Computed values

Q: What does SevenNet-l3i5 (machine-learned potential) give for Ag1 Au4 Sn1 [F-43m] (remark: without LO-TO splitting)?
A: The top zone-centre optical mode is 204 cm-1.

Q: What does SevenNet-l3i5 (machine-learned potential) give for Ca6 Ge1 O2 Si1 [P4/mmm]?
A: The modulus of rigidity (Hill average) is 37.90 GPa, the VRH-averaged elastic modulus E is 96.32 GPa, the elastic stiffness coefficient c11 is 120.1 GPa, the elastic stiffness coefficient c12 is 44.99 GPa, the elastic stiffness coefficient c13 is 44.91 GPa and the elastic stiffness coefficient c33 is 119.7 GPa.

Task: estimate the PET-OMat-S (machine-learned potential) result for Au2 Lu1 [P6/mmm] (ε_[0001] = +2.4%, uniaxial).
Answer: wavenumber of the lowest-lying optical phonon at the Brillouin zone centre (negative if imaginary) 42.46 cm-1

Task: estimate the HSE result for copper(II) molybdate [C2/c].
Answer: calculated VBM–CBM gap 2.45 eV

Q: What does SCAN+rVV10 give for Co1 Cu4 Ni5 [P4/mmm]?
A: The net magnetization is 0.42 μB per atom.

Task: estimate the r²SCAN result for B1 Ga3 N2 P2 [P3m1].
Answer: V/N 13.6 Å³/atom

Task: estimate the HSE result for La3 Lu1 Mg4 [P4/mmm] (+2.25% equibiaxial strain in (001)).
Answer: density of states within about 0.2 eV of the Fermi energy 0.974 states/eV per atom, ΔE vs. the undeformed cell 3.705 meV atom⁻¹ and mean biaxial stress (tension positive) 0.684 GPa

Task: estimate the SevenNet-0 (machine-learned potential) result for Li2ThBi2 [P-3m1] (at 2 GPa).
Answer: V/N 27.7 Å³/atom

Task: estimate the PET-OMAD-S (machine-learned potential) result for rhodium aluminide [P2₁3] (in the unit cell of PdAl).
Answer: vL (polycrystal) 5.358 km s⁻¹, isotropic aggregate VS 2.647 km s⁻¹ and Debye temperature from elastic wave velocities 365.0 K

Task: estimate the r²SCAN result for Nb2GaC [R-3m].
Answer: V/N 14.6 Å³/atom

Task: estimate the r²SCAN result for Ti4Co2AuIn4 [P2/m].
Answer: ⟨dNN⟩ (Au site, 10-fold coordination) 2.946 Å

Task: estimate the GGA-PBEsol result for As2 Co5 Y2 [P4/mmm].
Answer: net magnetization 0.09 μB per atom

Q: What does r²SCAN give for CuH2OCl [Pmma]?
A: The V/N is 11.3 Å³/atom.

Q: What does GGA-PBEsol give for Hg1 Se7 Te1 Zn7 [P3m1]?
A: The calculated smallest direct gap is 0.162 eV.

Q: What does EAM (force field) give for NiAgCuAl [Pmmm] (remark: doubtful: it relaxed to a cell whose proportions differ from the given one's by over 8%)?
A: The V/N is 14.6 Å³/atom.

Q: What does WC give for anti-Ruddlesden–Popper Ca₄Bi₂O (ε_[100] = +1%, uniaxial)?
A: The CBM effective mass is 0.19 m_0.

Q: What does r2SCAN+D3(BJ) give for Ba1 Ca1 P2 Se3 Te3 [P1]?
A: The calculated VBM–CBM gap is 1.58 eV.

Q: What does GGA-PBEsol give for Sc2Al3SiGe [P-1]?
A: The V/N is 17.0 Å³/atom.

Task: estimate the GGA-PBEsol result for iron distannide [I4/mcm] (-0.8% equibiaxial strain in (001)).
Answer: ΔE vs. the undeformed cell 1.685 meV atom⁻¹ and mean biaxial stress (tension positive) -1.819 GPa

Task: estimate the mTASK result for zircon-type gadolinium orthovanadate (+1.5% equibiaxial strain in (100)).
Answer: calculated VBM–CBM gap 3.97 eV

Task: estimate the LDA result for B2 O6 Sr3 [R-3c].
Answer: calculated VBM–CBM gap 4.38 eV

Task: estimate the HSE result for CrMoAs2 [Pmc21].
Answer: calculated VBM–CBM gap 0.00 eV

Task: estimate the r²SCAN result for C4 Ca3 Mg1 N8 [R-3m].
Answer: ΔEf -0.96 eV/atom

Q: What does SevenNet-l3i5 (machine-learned potential) give for NdScSb [I4/mmm]?
A: The ΔEf is -0.88 eV/atom.